Simulation summary

formula	symmetry	system	method	remark	result
magnesium monoxide (MgO)	-	N dopant on an O site neighboring a N dopant on an O site, lowest-energy configuration for each charge state	r²SCAN	the supercell may bias an open shell's anisotropy; not checked against measurements	slope of the formation energy with tensile biaxial strain in the (001) plane (charge -1, Fermi level at the valence band top, minimum over orientations) -109 meV/%; slope of the formation energy with tensile biaxial strain in the (001) plane (charge -1, Fermi level at the valence band top, maximum over orientations) -83 meV/%; slope of the formation energy with tensile strain under uniaxial stress along [110] (charge -1, Fermi level at the valence band top, minimum over orientations) -84 meV/%; slope of the formation energy with tensile strain under uniaxial stress along [110] (charge -1, Fermi level at the valence band top, maximum over orientations) 5 meV/%
gaseous LaCl2(OSiMe3)	-	name: dichloro(trimethylsiloxo)lanthanum	G0W0@ωB97X-D3(BJ)//ωB97X-D3(BJ)	not checked against measurements	binding energy of occupied level 1 (counted from the highest, with levels of like energy grouped) 10.4 eV; binding energy of occupied level 2 (counted from the highest, with levels of like energy grouped) 11.0 eV; binding energy of occupied level 3 (counted from the highest, with levels of like energy grouped) 11.3 eV; binding energy of occupied level 4 (counted from the highest, with levels of like energy grouped) 11.4 eV; binding energy of occupied level 5 (counted from the highest, with levels of like energy grouped) 11.8 eV; binding energy of occupied level 6 (counted from the highest, with levels of like energy grouped) 12.3 eV
Ti diffusion along the coincidence interface of Ir(111) with Ti-terminated TiN(111)	-	16:13 heterointerface supercell, azimuthal angle 13.9°, misfit strain of 0.8% and 0.8% accommodated in TiN	PBEsol	the same calculation in r2SCAN missed its lab check; an idealized interface; metastable, as the host can rebuild around the defect	activation energy including any defect formation (along [-101]) 4.15 eV; activation energy including any defect formation (along [1-21]) 4.15 eV; activation energy in the easiest direction minus the bulk's -0.64 eV; activation energy in the easiest direction minus the bulk's, plus the segregation energy -0.50 eV
W2C	P-31m	Au migration by the vacancy mechanism, on W's site, paired with a vacancy of W	optB86b-vdW on r²SCAN geometries	not checked against measurements	solute-vacancy binding energy (positive if they attract) 0.57 eV
glassy HfAl2O5	-	reaction Hf-O + HCl → Hf-Cl + H-O of one molecule with one Hf-O bond, at a representative 2.27 Å Hf–O bond, with the attacked Hf coordinated by 7 O, and the leaving O by 3 Al and 1 Hf at 79°, 100° and 125° to that bond	r²SCAN+rVV10	a learned potential made the glass; other bonds change too; the molecule falls apart with no barrier	zero-point correction to the reaction energy (from the free gas and the empty glass) 0.19 eV
the second intermediate in the aqueous cleavage of the Si-N bond of Si(NHSiH3)(NH2)2-NH2 (a cluster model of silicon nitride) by H2F3⁻	-	3 further explicit waters, etchant at 1 mol/L, associative path; at this point: adduct	B3LYP-D4/C-PCM	-	Si-N distance (bond to the leaving group) 2.003 Å; Si-F distance (new bond) 1.731 Å; angle between the new bond and the bond to the leaving group 180 degrees
c-boron nitride	-	Ni dopant on a B site, total magnetization (μB): 2 for q = -1, 1 for q = -2	r²SCAN	-	mass-weighted displacement ΔQ between the charge states (-1/-2) 0.71 amu^½ Å; largest displacement of an atom between the charge states (-1/-2) 0.07 Å
an extra Ni atom in amorphous SiOCN with 11% H	-	Fermi level at mid-gap	PBEsol on r²SCAN geometries	not checked against measurements; the glass is a bond-switching model	most stable charge state 0.00 e
beta-gallium sesquioxide	-	Zr dopant on a Ga site neighboring an O-site vacancy, on the 6-fold O-coordinated Ga site (mean Ga–O 2.00 Å) and the 4-fold Ga-coordinated O site (mean O–Ga 2.01 Å), magnetic moment 1 μB in the +2 charge state and 0 μB in the +1 state, metastable configuration for charges +2 and +1	DD-r²SCAN	one charge is never the lowest (negative U); the pair isn't bound at some charges; the host also self-traps holes; such values missed their lab check	emission width at 0 K (hole capture at charge +1) 0.52 eV
the aqueous cleavage of the Si-O bond of Si(OSiH3)(OH)2-OSiH3 (a cluster model of SiO2) by OH⁻	-	6 further explicit waters, etchant at 1 mol/L, associative path	PBE0-D3(BJ)/SMD//B3LYP-D4	this method missed its lab check; the change with temperature is unreliable	log10 of the Eyring rate per bond in s⁻¹ (80 °C, 1 mol/L of etchant) 2.0
bare Cu(111)	-	C atom (in C2H6In; bonded to 3 H and In; one of 2 alike) of the adsorbed product of the step InMe3 → InMe2* + Me*, coverage 1.14 per nm²	PBEsol ΔSCF on r²SCAN+rVV10 geometries	not checked against measurements; the product may have lower forms	core-level C 1s binding-energy shift (relative to C bonded to 3 H and In in gaseous InMe3, after adding the adsorbate-free surface's work function) -1.40 eV
NH2-terminated α-cristobalite SiO2(101) at 4.9 NH2 nm⁻²	-	etch step (*O)SiF3 + HF(g) → *OH + SiF4(g) (HF breaking the last Si-O back bond; once the site has reacted with 2 HF), 1.63 nm² surface cell	r²SCAN+rVV10	the surface is metastable, as it has a lower form; charges from the smooth valence density	Bader charge of the reacting Si atom at the transition state 3.30 e; Bader charge of the reacting O atom at the transition state -1.55 e; Bader charge of the reacting F atom at the transition state -0.86 e; Bader charge of the reacting H atom at the transition state 0.67 e
amorphous In-Zn oxide (In:Zn = 2:1)	-	defect-free, quenched sample 3	HSE06 ΔSCF on r²SCAN geometries	such values missed their lab check; a learned potential made the glass	change in the mean binding-energy difference O 1s less In 3d (relative to crystalline In2O3) -0.13 eV; change in the mean binding-energy difference O 1s less Zn 2p (relative to crystalline ZnO) -0.43 eV
O-deficient, Eu-doped monoclinic ZrO2 (P21/c), 6.25% of cation sites holding Eu and 1.56% of O sites empty for charge neutrality	-	0 GPa, Zr30Eu2O63 quasirandom supercell, single configuration	r²SCAN+rVV10	-	effective coordination number of Eu 6.8; mean bond length of Eu 2.308 Å; effective coordination number of Zr 6.6; mean bond length of Zr 2.139 Å; effective coordination number of O 3.4; mean bond length of O 2.146 Å
Ga segregated at the Σ5 (210)[001] symmetric tilt grain boundary in bcc Mo	-	one impurity atom per 0.89 nm²	r²SCAN	this method missed its lab check	segregation energy from a substitutional site in bulk Mo (negative if bound) (most stable site) -0.69 eV
clean (001)-oriented monoclinic HfO2 surface	-	surface Hf atom (bonded to 6 O; 0.9 Å below the adsorbate-free surface's top heavy atom) beside intact adsorbed trisilylamine, adsorption density 0.95 nm⁻²	r²SCAN on r²SCAN+rVV10 geometries	the surface is metastable, as it has a lower form; at best metastable, as a reacted form is lower; a bond of the surface opens	Bader charge of Hf (ground state) 2.65 e; Bader charge of Hf (with the core hole, counting its charge) 2.79 e
α-aluminum(III) oxide	R-3c, rhombohedral	C dopant on an Al site neighboring a Zr dopant on an Al site, charge +2, atom: C with 3 O at 1.30 Å, part of the defect	r²SCAN ΔSCF	such values missed their lab check	initial-state part of the C 1s shift (relative to C on Al's site at charge +1) 0.26 eV
rutile (titanium(IV) oxide)	-	Au dopant on a Ti site, total magnetization (μB): 0 for q = +1, 1 for q = 0	HISS + one-dimensional multiphonon theory with HSE06 coupling	one charge is never the lowest (negative U); depends on the cell's size; the host also self-traps holes; a lower state was found; other routes probably dominate; depends on where the coupling is taken; such values missed their lab check badly, and real capture can be far faster	direct multiphonon capture cross-section at 300 K (hole capture at charge 0) 9.9e-24 cm²
NiGa intermetallic	Pm-3m, cubic	cleavage fracture on (100) planes, stepped cleavage surface, 4.07 Å × 4.07 Å surface cell	r²SCAN+rVV10 on r²SCAN geometries	not checked against measurements; r2SCAN probably overstates the clean faces' magnetism	relaxed work of separation (both faces together, for the lowest structure found in r2SCAN) 4.19 J/m²
interstitially incorporated O close to where an amorphous HfO2 film meets a single layer of MoS2	-	3.7 Å into the amorphous HfO2 from interface 2, bonded to 1 Hf + 1 O at charge +1, bonded to 3 Hf at charge -2, Fermi level at the VBM of monolayer MoS2, against O2 molecules	HISS	one site in one model; not converged with the cell's size; its depth differs with its charge; not checked against measurements	formation energy (charge -1) 2.94 eV
gaseous Sb(CH3NCH2)(N(CH3)2)2	-	-	ωB97X-D3(BJ)	-	dipole moment 1.38 D
bare (100)-oriented germanium surface with asymmetric dimers in a primitive (2×2) pattern	-	F atom (in F2S; bonded to S; one of 2 alike) of reacted SF4 (split into F2S (on Ge) and 2 × F (on Ge)), adsorption density 0.78 nm⁻²	r²SCAN on r²SCAN+rVV10 geometries	other products may be lower	Bader charge of F (ground state) -0.64 e; range of the initial-state F 1s shifts over the like atoms (highest less lowest) 0.26 eV
the reactant complex of the gas-phase ligand exchange ScBr3 + SiH2I2 → ScBr2I + SiH2BrI	-	singlet	ωB97X-D3(BJ)	-	Sc-Br distance (bond that the reaction breaks) 2.44 Å; Sc-Br Mayer bond order (bond that the reaction breaks) 1.00; Si-I distance (bond that the reaction breaks) 2.47 Å; Si-I Mayer bond order (bond that the reaction breaks) 0.96; Sc-I distance (bond that the reaction forms) 2.85 Å; Sc-I Mayer bond order (bond that the reaction forms) 0.52
β-Si3N4(0001) with 6.0 NH2 and 6.0 NH per nm²	-	reaction N-H* + N-Ga(NH2)2* → (N)2Ga(NH2)* + NH3 (condensation; following N-H* + GaMe3 → N-GaMe2* + CH4 and then N-GaMe2* + NH3 → N-GaMe(NH2)* + CH4 and then N-GaMe(NH2)* + NH3 → N-Ga(NH2)2* + CH4; the grafted Ga is bonded to one N and one NH2 of the surface), 1.50 nm² cell	HSE06-D3(BJ)//r²SCAN+rVV10	not checked against measurements; a higher saddle may lie on the way; the path ends above the lowest product, and the step's own rise may be far lower; the saddle covers only part of the step	overall barrier (largest rise from any state to a later one, desorption included) 0.98 eV
cadmium(II) telluride (CdTe)	F-43m, cubic	missing tellurium atom at the cadmium-terminated core of the 30° Shockley partial, Burgers vector 1/6⟨112⟩, line along ⟨110⟩, glide plane (111), core structure: glide set, unreconstructed, one defect per 18.5 Å of line	r²SCAN	this method missed its lab check in Si	binding energy to the dislocation (positive if they attract, Fermi level at mid-gap, charge 0 at the core and +2 in the bulk) 0.33 eV; binding energy to the dislocation (positive if they attract, charge +2) -0.36 eV; binding energy to the dislocation (positive if they attract, charge 0) 0.72 eV
the reaction SiI3CH2CHCH2* → CH2CHCH2* + SiI3* on Ni/Si-terminated NiSi(010) (axes b < a < c)	-	-	harmonic transition-state theory on rev-vdW-DF2	this method missed its lab check on barriers; an adsorbate has partly split; only an estimate, as no saddle converged	log10 of the backward rate constant in s⁻¹ (300 °C, per site at unit coverages) -0.5
O-elimination step cyclo[C(CH2O)CHCHCHCH]* → cyclo[C(CH2)CHCHCHCH]* + O* on an Rh(100) slab	-	-	optB88-vdW//rev-vdW-DF2	the same calculation in rev-vdW-DF2 missed its lab check	activation barrier from the adsorbed reactant 0.91 eV
zinc-blende GaAs	F-43m	Ga on As's site next to interstitial Li, in its lowest form at each charge	HSE06	the spin is unsure	transition level above the valence band top at a hydrostatic volume change of -1.5% (+1/0) 0.152 eV; transition level above the valence band top at a hydrostatic volume change of +1.5% (+1/0) 0.208 eV; transition level above the valence band top at +2% biaxial strain in the (001) plane in the most favourable orientation (+1/0) 0.096 eV; transition level above the valence band top at -1% strain under uniaxial stress along [110] in the most favourable orientation (+1/0) 0.119 eV; transition level above the valence band top at +1% strain under uniaxial stress along [110] in the most favourable orientation (+1/0) 0.162 eV
4H-carborundum	-	native C interstitial neighboring interstitial O, total magnetization (μB): 1 for q = +1, 0 for q = 0	DD-r²SCAN	-	mass-weighted displacement ΔQ between the charge states (+1/0) 2.10 amu^½ Å; largest displacement of an atom between the charge states (+1/0) 0.41 Å
elemental silicon (Si)	-	Au on a lattice site neighboring In on a lattice site, charge 0, spin 1, about C3v symmetry, nucleus: Si with 4 Si at 2.35 to 2.36 Å, 5.72 Å from the atom with the most spin, mean of 3 alike	HSE06	the ground state is unsure	net spin on the atom (in its Voronoi cell) 0.021 electrons; net s spin on the atom (in its PAW sphere) 0.001 electrons; net p spin on the atom (in its PAW sphere) 0.009 electrons; net d spin on the atom (in its PAW sphere) 0.001 electrons
bare wurtzite-type ZnO(10-10)	-	band of the Hf-Cl stretch of Cl bonded to Hf (mixed with the antisymmetric Zn-O stretch of O bonded to Hf and three Zn; one mode per cell) at the reacting site after the step HfCl4 → HfCl3* + Cl*, cell area 1.3 nm²	rev-vdW-DF2	the product may have lower forms	mean length of the stretching bonds 2.330 Å
bare tetragonal SrTiO3(001), SrO-ended	-	ordered monolayer of the phosphonic acid C10H6F17O3P (R-PO(OH)2 → RPO3H* + H*, R = 1H,1H,2H,2H-perfluorodecyl, H* on a surface anion), packing density 1.65 molecules/nm², 1 per supercell	rev-vdW-DF2	this kind of calculation missed its lab check; such tilts were far too large; protons moved, so the layer isn't quite the equation's product	tilt of the tails from the surface normal 74 degrees